Mo thermal ALD on a substrate of Mo(110) (pulse sequence: Mo((CH3)3CN)2Cl2, N2O), doses: 10 Pa for 2 s then 100 Pa for 10 s, with 5 s purges | a mean-field microkinetic model on rev-vdW-DF2 (worse than guessing on published processes) (remark: this model missed its lab check; the model has no sink for the precursor's carbon, so any that stays limits growth; saturation is unsure, as dense layers rebuild the surface; no growth of Mo, with solid MoO2 favoured; that may be false, as this functional puts deposition too far uphill) | net growth per cycle (GPC) of Mo at 100 °C: 0.00 atoms/nm² | net growth per cycle (GPC) of Mo at 200 °C: 0.00 atoms/nm² | net growth per cycle (GPC) of Mo at 300 °C: 0.00 atoms/nm² | net growth per cycle (GPC) of Mo at 400 °C: 0.00 atoms/nm²